Task: estimate the PBEsol+DMFT result for CoIn4 (Pm-3m).
Answer: highest long-lived on-site d-electron moment in the paramagnetic (PM) phase 0.158 Bohr magnetons, largest equal-time local magnetic moment of any d shell 1.348 Bohr magnetons and mass enhancement factor 1.212

Q: What does DFT (PBEsol) give for Cu3Ir4Ge2 (P-3m1, no. 164)?
A: The elastic modulus C33 is 366.2 GPa, the elastic modulus C44 is 82.37 GPa, the polycrystalline Poisson's ratio ν (Hill average) is 0.349, the aggregate compressional wave velocity V_P is 4.821 km/s, the polycrystalline shear wave velocity is 2.321 km/s and the θ_D from the mean sound velocity is 329.2 K.

Q: What does DFT (PBEsol) give for ScZn2SbS6 (R3, no. 146)?
A: The computed VBM–CBM gap is 0.43 eV.

Task: estimate the r2SCAN meta-GGA result for hexagonal hafnium diboride (+3% uniaxial strain parallel to [11-20]).
Answer: average Poisson strain -0.436 %